Simulation summary

We ran r2SCAN on MgIn2O4 in R3m, No. 160 and found that its calculated band gap is 1.65 eV. When FrH in Fm-3m, No. 225 is calculated with DD-r2SCANH with spin-orbit coupling, the calculated band gap is 4.01 eV. We ran HSE06+D3 on (As2)(S6)2(As4O6)2 in R-3m, No. 166 and found that its calculated band gap is 2.93 eV. We ran r2SCAN on In3GaSe4 in P3m1, No. 156 and found that its calculated band gap is 0.91 eV.